Computed values

At the r2SCAN + SOC level, orthorhombic Ag2 Rb1 S4 Ta1 in Ama2, No. 40 shows a VB spin splitting of 24 meV and a conduction-band spin splitting of 15 meV.
According to r2SCAN + SOC, orthorhombic Ag1 F4 Li1 Zn1 in Imma, No. 74 has a VB spin splitting of 0.00 meV, a spin-splitting parameter α of the valence band of 0.00 eV Å, a conduction-band spin splitting of 0.00 meV and a linear spin-splitting coefficient of the conduction band of 0.00 eV Å.
At the r2SCAN + SOC level, SrCdSbBr in R-3m shows a VB spin splitting of 0.00 meV, a spin-splitting parameter α of the valence band of 0.00 eV Å, a conduction-band spin splitting of 0.00 meV and a linear spin-splitting coefficient of the conduction band of 0.00 eV Å.
According to r2SCAN + SOC, KCeCl5 in C2/c has a VB spin splitting of 0.00 meV, a spin-splitting parameter α of the valence band of 0.00 eV Å, a conduction-band spin splitting of 0.00 meV and a linear spin-splitting coefficient of the conduction band of 0.00 eV Å.
At the r2SCAN + SOC level, monoclinic Ba2 Sb4 Sr3 in P2_1/c, No. 14 shows a VB spin splitting of 0.00 meV, a spin-splitting parameter α of the valence band of 0.00 eV Å, a conduction-band spin splitting of 0.00 meV and a linear spin-splitting coefficient of the conduction band of 0.00 eV Å.
At the r2SCAN + SOC level, Hg2SiF8 in C2/m shows a VB spin splitting of 0.00 meV, a spin-splitting parameter α of the valence band of 0.00 eV Å, a conduction-band spin splitting of 0.00 meV and a linear spin-splitting coefficient of the conduction band of 0.00 eV Å.
At the r2SCAN + SOC level, C5H5AgO4 in C2/c shows a VB spin splitting of 0.00 meV, a spin-splitting parameter α of the valence band of 0.00 eV Å, a conduction-band spin splitting of 0.00 meV and a linear spin-splitting coefficient of the conduction band of 0.00 eV Å.
At the r2SCAN + SOC level, tetragonal Ca1 F1 Sb1 Zn1 in P4/nmm, No. 129 shows a VB spin splitting of 0.00 meV, a spin-splitting parameter α of the valence band of 0.00 eV Å, a conduction-band spin splitting of 0.00 meV and a linear spin-splitting coefficient of the conduction band of 0.00 eV Å.
According to r2SCAN + SOC, monoclinic Ba2 O5 Y2 in C2/m, No. 12 has a VB spin splitting of 0.00 meV, a spin-splitting parameter α of the valence band of 0.00 eV Å, a conduction-band spin splitting of 0.00 meV and a linear spin-splitting coefficient of the conduction band of 0.00 eV Å.
At the r2SCAN + SOC level, triclinic C22H36N2O8S2 in P-1, No. 2 shows a VB spin splitting of 0.00 meV, a spin-splitting parameter α of the valence band of 0.00 eV Å, a conduction-band spin splitting of 0.00 meV and a linear spin-splitting coefficient of the conduction band of 0.00 eV Å.
At the r2SCAN + SOC level, triclinic C20H18N2O6 in P-1, No. 2 shows a VB spin splitting of 0.00 meV, a spin-splitting parameter α of the valence band of 0.00 eV Å, a conduction-band spin splitting of 0.00 meV and a linear spin-splitting coefficient of the conduction band of 0.00 eV Å.
According to r2SCAN + SOC, orthorhombic Ag1 Br4 Cs2 Cu1 in Fddd, No. 70 has a VB spin splitting of 0.00 meV, a spin-splitting parameter α of the valence band of 0.00 eV Å, a conduction-band spin splitting of 0.00 meV and a linear spin-splitting coefficient of the conduction band of 0.00 eV Å.
According to r2SCAN + SOC, triclinic C7H9Cl3GaN in P-1, No. 2 has a VB spin splitting of 0.00 meV, a spin-splitting parameter α of the valence band of 0.00 eV Å, a conduction-band spin splitting of 0.00 meV and a linear spin-splitting coefficient of the conduction band of 0.00 eV Å.
According to r2SCAN + SOC, monoclinic Lu1 Na1 O3 Pd1 in C2/m, No. 12 has a VB spin splitting of 0.00 meV, a spin-splitting parameter α of the valence band of 0.00 eV Å, a conduction-band spin splitting of 0.00 meV and a linear spin-splitting coefficient of the conduction band of 0.00 eV Å.
According to r2SCAN + SOC, trigonal Fr1 O8 Se2 Y1 in P-3, No. 147 has a VB spin splitting of 0.00 meV, a spin-splitting parameter α of the valence band of 0.00 eV Å, a conduction-band spin splitting of 0.00 meV and a linear spin-splitting coefficient of the conduction band of 0.00 eV Å.
According to r2SCAN + SOC, CsSb4O6Cl in P6/mmm has a VB spin splitting of 0.00 meV, a spin-splitting parameter α of the valence band of 0.00 eV Å, a conduction-band spin splitting of 0.00 meV and a linear spin-splitting coefficient of the conduction band of 0.00 eV Å.
According to r2SCAN + SOC, triclinic B1 La1 O3 in P-1, No. 2 has a VB spin splitting of 0.00 meV, a spin-splitting parameter α of the valence band of 0.00 eV Å, a conduction-band spin splitting of 0.00 meV and a linear spin-splitting coefficient of the conduction band of 0.00 eV Å.
At the r2SCAN + SOC level, orthorhombic Hg1 K1 Sn1 Te4 Tl1 in I222, No. 23 shows a VB spin splitting of 38 meV and a conduction-band spin splitting of 80 meV.
According to r2SCAN + SOC, Mg2ScSbO6 in R3 has a VB spin splitting of 6 meV and a conduction-band spin splitting of 0.00 meV.
According to r2SCAN + SOC, monoclinic C10H8Hg2N6S4 in C2/c, No. 15 has a VB spin splitting of 0.00 meV, a spin-splitting parameter α of the valence band of 0.00 eV Å, a conduction-band spin splitting of 0.00 meV and a linear spin-splitting coefficient of the conduction band of 0.00 eV Å.
According to r2SCAN + SOC, monoclinic Ag3 As3 In2 O12 in C2/c, No. 15 has a VB spin splitting of 0.00 meV, a spin-splitting parameter α of the valence band of 0.00 eV Å, a conduction-band spin splitting of 0.00 meV and a linear spin-splitting coefficient of the conduction band of 0.00 eV Å.
At the r2SCAN + SOC level, PtIn6Si2O9 in Fm-3m shows a VB spin splitting of 0.00 meV, a spin-splitting parameter α of the valence band of 0.00 eV Å, a conduction-band spin splitting of 0.00 meV and a linear spin-splitting coefficient of the conduction band of 0.00 eV Å.
According to r2SCAN + SOC, Ag2SeO4 in I-42m has a VB spin splitting of 0.00 meV and a conduction-band spin splitting of 0.00 meV.
According to r2SCAN + SOC, orthorhombic Ga2 Ge1 S4 in Cccm, No. 66 has a VB spin splitting of 0.00 meV, a spin-splitting parameter α of the valence band of 0.00 eV Å, a conduction-band spin splitting of 0.00 meV and a linear spin-splitting coefficient of the conduction band of 0.00 eV Å.